Simulation summary

CoBa2B2O6(100) surface [C2/m, no. 12], film thickness 12.5 Å
functional: HSE
remark: not the ground state
electron affinity: 0.68 eV

YKTe2(10-10) surface [R-3m, no. 166], film thickness 5.1 Å
functional: r²SCAN
electron affinity: 3.15 eV